transition-state theory on r2SCAN+rVV10 predicts that the reaction Zn-O + CH3OH → Zn-OCH3 + H-O of one molecule with one Zn-O bond in non-crystalline InGaZnO4 (attack on Zn with 4 O ligands, at one bond of length 1.97 Å selected for a low TS, leaving O attached to 2 Zn and 2 In at 84°, 113° and 166° relative to the bond) (remark: not checked against measurements; a learned potential made the glass; other bonds change too; may be several orders of magnitude too high; the search is unsure in glasses with a metal; the highest of 2 saddles; rough, as the saddle's unstable mode wasn't resolved; a higher saddle may lie on the way; no tunnelling or back reaction) has a common logarithm of the rate per bond in s⁻¹ at sorption equilibrium with 1 bar of gas at 25 °C of -11.8.